Q: What does PET-MAD-S 1.6 (machine-learned potential) give for Ti6Ge2Ta (space group P-62m, hexagonal)?
A: The G_Hill is 54.61 GPa, the aggregate Young's modulus Y (VRH) is 142.1 GPa, the second-order elastic constant C11 is 202.9 GPa, the second-order elastic constant C12 is 90.77 GPa, the second-order elastic constant C13 is 93.88 GPa and the second-order elastic constant C33 is 132.8 GPa.

Task: estimate the LDA result for ordered Hf0.5Ti0.5SSe (space group P-3m1, trigonal) (-1% biaxial strain in the (0001) plane).
Answer: near-Fermi-level density of states (DOS, window half-width ≈ 0.2 eV) 0.238 states/eV per atom

Q: What does HSE06+D3(BJ) give for ordered Hf0.5Zr0.5Se0.5S2.5 (space group Pm, monoclinic)?
A: The calculated E_g^dir is 1.909 eV.

Q: What does HISS+SOC give for Ir5Ni3 (space group I-4m2) (-1.6% biaxial strain in the (001) plane)?
A: The calculated band gap E_g is 0.0 eV.

Task: estimate the r2SCAN result for Zr3Ni4Ge2Si2 (space group Immm) (+3% biaxial strain in the (010) plane).
Answer: lattice parameter along the a axis 3.989 Å, lattice parameter b 6.300 Å, lattice parameter c 13.22 Å, mass density 7.099 g/cm^3, avg. NN distance r_NN 2.490 Å and shortest Si nearest-neighbour distance 2.354 Å

Q: What does LDA give for BaSn2Te3 (space group P-3m1) (P3m1 order with 33% unlike pairs)?
A: The average electron effective mass is 0.21 m0.

Task: estimate the r2SCAN result for Co2Al2Cu3 (space group I4mm, tetragonal) (remark: doubtful).
Answer: near-Fermi-level density of states (DOS, window half-width ≈ 0.2 eV) 0.414 states/eV per atom and near-E_F spin polarization -19.60 %

Task: estimate the PBEsol result for CrNi2Rh (space group P4/mmm, tetragonal).
Answer: near-Fermi-level density of states (DOS, window half-width ≈ 0.2 eV) 1.229 states/eV per atom, ⟨v_F⟩ 2.411 10⁵ m/s, near-E_F spin polarization 53.14 % and max. atomic spin moment m_s 1.811 μ_B

Task: estimate the LDA result for ordered K2CuAs0.5Sb0.5 (space group Amm2, orthorhombic) (-2% uniaxial strain along [100]).
Answer: calculated band gap E_g 0.9 eV

Q: What does r2SCAN+D3(BJ) give for C10H5ClSe3 (space group P-1, triclinic)?
A: The mass density is 2.479 g/cm^3, the avg. NN distance r_NN is 1.315 Å, the lattice parameter along the a axis is 3.961 Å, the lattice parameter b is 7.492 Å, the lattice parameter c is 18.05 Å and the average distance from the Se site to its first coordination shell is 1.826 Å.

Q: What does EAM (force field) give for Co2Pt2NiAl (space group C2/m, monoclinic) (-3% uniaxial strain along [001])?
A: The strain energy per atom is 6.211 meV atom⁻¹ and the axial stress under uniaxial loading (tensile positive) is -5.246 GPa.

Q: What does PET-OMat-S (machine-learned potential) give for Co6AlGaSi4 (space group P6/mmm)?
A: The G_Hill is 106.0 GPa, the aggregate Young's modulus Y (VRH) is 261.8 GPa, the second-order elastic constant C11 is 300.4 GPa, the second-order elastic constant C12 is 86.85 GPa, the second-order elastic constant C13 is 85.81 GPa and the second-order elastic constant C33 is 366.5 GPa.

Task: estimate the MVS result for Pt2S3 (space group R-3m) (at 4.5 GPa).
Answer: near-Fermi-level density of states (DOS, window half-width ≈ 0.2 eV) 0.209 states/eV per atom

Task: estimate the r2SCAN result for CrPt (space group Pmma, orthorhombic) (-2% biaxial strain in the (001) plane).
Answer: lattice parameter along the a axis 4.335 Å, lattice parameter b 2.699 Å, lattice parameter c 4.831 Å, mass density 14.52 g/cm^3, avg. NN distance r_NN 2.650 Å and shortest Pt nearest-neighbour distance 2.650 Å

Q: What does GFN1-xTB (tight binding) give for GeSn8C (space group R3m, rhombohedral) (at 1 GPa)?
A: The cell volume per atom is 28 Å3/atom.

Q: What does MACE-MPA-0 (machine-learned potential) give for FeCo2In (space group P4/mmm)?
A: The bulk modulus B_0 is 169 GPa.

Task: estimate the PBEsol result for BaCu2SnGe (space group I4mm, tetragonal).
Answer: cell volume per atom 21 Å3/atom

Task: estimate the r2SCAN result for MoRh4 (space group I4/mmm, tetragonal).
Answer: formation energy per atom -0.1 eV per atom

Task: estimate the PBEsol result for WRu2Zn (space group P4/mmm, tetragonal).
Answer: cell volume per atom 14 Å3/atom

Q: What does LDA give for TaPtSi (space group Pnma, orthorhombic)?
A: The near-Fermi-level density of states (DOS, window half-width ≈ 0.4 eV) is 0.521 states/eV per atom.

Task: estimate the MACE-MPA-0 (machine-learned potential) result for Ir21B6Sn2 (space group Fm-3m, cubic).
Answer: formation energy per atom 0.0 eV per atom

Task: estimate the optPBE-vdW result for ordered NiNbSi1.5Ge0.5 (space group P4mm, tetragonal).
Answer: cell volume per atom 14 Å3/atom

Q: What does SG4 give for V2Cu (space group Fmmm) (+2.4% biaxial strain in the (001) plane, other dimensions held)?
A: The ⟨v_F⟩ is 3.143 10⁵ m/s, the strain energy per atom is 15.98 meV atom⁻¹ and the avg. in-plane stress (+ = tension) is 8.440 GPa.

Task: estimate the rev-vdW-DF2 result for W3VS7Te (space group P3m1) (spins alternating (0001) planes).
Answer: net magnetization 0.0 Bohr magnetons per atom

Task: estimate the EAM (force field) result for PtAl5 (space group P-3m1) (remark: doubtful: it relaxed to a cell whose proportions differ from the given one's by over 8%).
Answer: G_Hill 36.12 GPa, aggregate Young's modulus Y (VRH) 95.95 GPa, second-order elastic constant C11 172.2 GPa, second-order elastic constant C12 86.62 GPa, second-order elastic constant C13 65.00 GPa and second-order elastic constant C33 102.1 GPa

Q: What does HSEsol give for TiFeGa (space group I4mm) (on the lattice of VFeGa)?
A: The second-order elastic constant C13 is 217.6 GPa, the second-order elastic constant C33 is 313.4 GPa, the second-order elastic constant C44 is 98.52 GPa, the Poisson's ratio (Hill) is 0.327, the longitudinal sound velocity v_l (polycrystalline) is 7.021 km s⁻¹ and the polycrystalline transverse sound velocity is 3.556 km s⁻¹.

Task: estimate the PBEsol result for Ni8GaGe2 (space group Immm).
Answer: bulk modulus B_0 193 GPa

Q: What does PBEsol give for Pb5SiC4 (space group Cm)?
A: The average distance from the Pb site to its first coordination shell is 2.788 Å.

Q: What does r2SCAN give for MoFeIrSn (space group R3m, rhombohedral)?
A: The net magnetization is 0.0 Bohr magnetons per atom.

Q: What does PBEsol give for Fe2Co3 (space group P3m1, trigonal) (-2% uniaxial strain along [0001])?
A: The cell volume per atom is 11 Å3/atom.

Task: estimate the WC result for ScAgLi2 (space group Fm-3m, cubic).
Answer: calculated band gap E_g 0.0 eV

Task: estimate the HSE06 result for Cs2KCrF6 (space group Fm-3m, cubic).
Answer: Poisson's ratio (Hill) 0.283, longitudinal sound velocity v_l (polycrystalline) 3.770 km s⁻¹, polycrystalline transverse sound velocity 2.075 km s⁻¹ and Debye temperature from elastic constants 259.5 K